{"formula": "orthorhombic Ca2HfS4", "sg": "Pbam, no. 55", "case": "carriers: electrons", "xc": "derived from a calculation of masses (PBEsol's bands fitted to HSE06's, without spin-orbit coupling)", "HSE06 limited electron DOS mass [m0]": 0.78}
{"formula": "orthorhombic InCl", "sg": "Cmcm, no. 63", "xc": "derived from a calculation of masses (PBEsol's bands fitted to HSE06's, without spin-orbit coupling)", "HSE06 limited electron DOS mass [m0]": 0.47}